With r²SCAN+rVV10, we obtain for an O atom (in a molecule with no bond to the surface; bonded to C and Si; one of 3 alike) of intact adsorbed (3-aminopropyl)triethoxysilane on hydroxylated alpha-phase Al2O3 (0001) with 15.3 × 10¹⁴ bridging OH groups per cm² (at a coverage of 0.73/nm²) a bond length O-C of 1.42 Å, a bond length O-Si of 1.64 Å and a height above the adsorbate-free surface's top heavy atom of 4.9 Å.
With r²SCAN+rVV10, we obtain for an O atom (in C11H10Co2O5; bonded to C) of the adsorbed product of the step CCTBA → CO* + C11H10Co2O5* (CCTBA dissociates at its Co-C bond) on clean Mo(110) (at a coverage of 0.89/nm²) (remark: the product may have lower forms) a bond length O-C of 1.14 Å and a height above the adsorbate-free surface's top heavy atom of 4.5 Å.